First-principles data

[RPBE//rev-vdW-DF2] the reaction MoOCl4* → MoCl4* + O* on Mo(321) precovered with 10.8 O per nm², 1.11 nm² cell (remark: the layer rearranges into a higher form than its reference, and a lower one may exist; the barrier may be far too high, as the top wasn't joined to the reactant; no saddle, as the path falls straight to the products): top of the proposed energy profile, with the gas-phase reactant as the zero of energy = -0.31 eV